[RPBE at r2SCAN's lattice] InGaZnO4 (space group P2/m), Sn on Ga's site next to interstitial O, Ga and Zn ordered in rows, charge -1, Cs symmetry, local vibrational mode: the 2nd highest of 2 found about its light atoms, mainly a stretch of Sn-O (remark: its lab check passed, but had no case like this; further local modes may be missing): mode frequency (harmonic) = 704 cm^-1
[DFT-PBEsol] Si(100)-2×1 saturated with one OH and one H per dimer (OH groups aligned on one side of the row), band of the Si-O stretch of OH bonded to Hf and Si (one mode per cell) at the reacting site after the step O-H* + HfCl4 → O-HfCl3* + HCl, A_cell = 1.2 nm² (remark: the product may have lower forms): harmonic normal-mode frequency = 699 cm^-1